Calculated properties

Within r²SCAN, the (101) surface of BaGa<sub>4</sub> [I4/mmm, No. 139] (outermost layer Ga, subsurface Ga and Ga) is found to have a work function of 4.4 eV. Within r²SCAN, the (310) surface of TbNi2B2 [C2/c] (ending in NiB2 over Tb) is found to have a work function of 3.9 eV. Within r²SCAN, the (100) surface of NbFeP [Pnma, No. 62] (outermost layer Fe, subsurface P) is found to have a work function of 4.6 eV. The (001) surface of LaRuGe<sub>3</sub> [I4mm, No. 107] (outermost layer Ge, subsurface La) was studied in r²SCAN, where its work function equals 4.4 eV. Within r²SCAN, the (10-10) surface of Zr<sub>3</sub>ON [R-3, No. 148] (outermost layer Zr<sub>3</sub>ON, subsurface Zr<sub>3</sub>ON) is found to have a work function of 3.4 eV. The (21-34) surface of ZrNb<sub>3</sub>O<sub>6</sub> [R-3, No. 148] (outermost layer ZrNb<sub>3</sub>O<sub>6</sub>, subsurface ZrNb<sub>3</sub>O<sub>6</sub>) was studied in r²SCAN, where its work function equals 2.9 eV. The (110) surface of CaVO3 [C2/m] (ending in half a plane of O over Ca) was studied in r²SCAN, where its work function equals 2.8 eV. Within r²SCAN, the (103) surface of Ba<sub>2</sub>ScO<sub>4</sub> [I4/mmm, No. 139] (outermost layer a half layer of O, subsurface Ba) is found to have a work function of 5.0 eV. The (010) surface of Y<sub>2</sub>IrGe<sub>2</sub> [C2/m, No. 12] (outermost layer Y<sub>2</sub>IrGe<sub>2</sub>, subsurface Y<sub>2</sub>IrGe<sub>2</sub>) was studied in r²SCAN, where its work function equals 3.9 eV. Within r²SCAN, the (001) surface of La<sub>3</sub>Mg<sub>4</sub>Zn<sub>4</sub> [Immm, No. 71] (outermost layer a half layer of La, subsurface 2 Mg) is found to have a work function of 3.0 eV. The (0001) surface of MnFeGe [P-3m1, No. 164] (outermost layer Mn, subsurface Ge) was studied in r²SCAN, where its work function equals 2.9 eV. Within r²SCAN, the (100) surface of Ti<sub>2</sub>Si [I4/mcm, No. 140] (outermost layer Ti, subsurface Si) is found to have a work function of 2.9 eV. The (110) surface of MnCoGa [I4mm, No. 107] (outermost layer MnCoGa, subsurface MnCoGa) was studied in r²SCAN, where its work function equals 4.6 eV. Within r²SCAN, the (001) surface of FeSnOS [P4/nmm, No. 129] (outermost layer Fe, subsurface 2 O) is found to have a work function of 4.1 eV. Within r²SCAN, the (001) surface of ZrMnGe [Pnma, No. 62] (outermost layer a half layer of Mn, subsurface Ge) is found to have a work function of 4.0 eV. Within r²SCAN, the (110) surface of NiSb3 [Im-3] (ending in Sb over 2 Sb) is found to have a work function of 4.5 eV. Within r²SCAN, the (111) surface of Sr<sub>2</sub>Pd<sub>2</sub>Al [Fdd2, No. 43] (outermost layer a half layer of SrPd, subsurface Sr) is found to have a work function of 2.5 eV. Within r²SCAN, the (111) surface of Mn<sub>11</sub>Pd<sub>21</sub> [P4/mmm, No. 123] (outermost layer Mn<sub>7</sub>Pd<sub>9</sub>, subsurface Mn<sub>4</sub>Pd<sub>12</sub>) is found to have a work function of 4.6 eV. The (10-11) surface of Zr<sub>5</sub>Ga<sub>3</sub> [P6<sub>3</sub>/mcm, No. 193] (outermost layer a half layer of Zr, subsurface Ga, Zr, ZrGa, Zr, Ga and 2 Zr) was studied in r²SCAN, where its work function equals 3.5 eV. The (001) surface of Pd<sub>2</sub>Pt<sub>2</sub>SeS<sub>3</sub> [P-4m2, No. 115] (outermost layer Se, subsurface Pd) was studied in r²SCAN, where its work function equals 4.8 eV. The (0001) surface of α-MnBi (outermost layer a half layer of Mn, subsurface Bi) was studied in r²SCAN, where its work function equals 3.8 eV. Within r²SCAN, the (110) surface of Li<sub>2</sub>PtIn [F-43m, No. 216] (outermost layer Li<sub>2</sub>PtIn, subsurface Li<sub>2</sub>PtIn) is found to have a work function of 3.9 eV. Within r²SCAN, the (001) surface of Sc<sub>5</sub>Rh [C2/m, No. 12] (outermost layer Sc, subsurface Sc and Rh) is found to have a work function of 3.3 eV. The (112) surface of ThNi2B2C [I4/mmm] (ending in B over ThNi2C) was studied in r²SCAN, where its work function equals 3.6 eV. The (0001) surface of RuB [P-6m2, No. 187] (outermost layer a half layer of B, subsurface Ru) was studied in r²SCAN, where its work function equals 5.4 eV. Within r²SCAN, the (010) surface of Ba<sub>2</sub>YCu<sub>4</sub>O<sub>8</sub> (Y124) (outermost layer Cu, subsurface 2 O) is found to have a work function of 5.7 eV. The (010) surface of MnV3(PO4)4 [Pm] (ending in 2 O over V2P2O4) was studied in r²SCAN, where its work function equals 6.3 eV. Within r²SCAN, the (110) surface of GdPt<sub>4</sub>In [F-43m, No. 216] (outermost layer GdPt<sub>2</sub>In, subsurface 2 Pt) is found to have a work function of 3.8 eV. The (110) surface of BaSnSb<sub>2</sub> [I4/mcm, No. 140] (outermost layer a half layer of Ba, subsurface Sb) was studied in r²SCAN+rVV10, where its work function equals 2.5 eV. The (110) surface of MgAgAu<sub>4</sub> [C2/m, No. 12] (outermost layer Au, subsurface Ag) was studied in r²SCAN, where its work function equals 4.6 eV. Within r²SCAN, the (131) surface of TiGe2 [Cmcm] (ending in TiGe over 2 Ge) is found to have a work function of 4.5 eV. The (10-11) surface of AgInTeSe [R3m, No. 160] (outermost layer Se, subsurface In) was studied in r²SCAN+rVV10, where its work function equals 6.0 eV.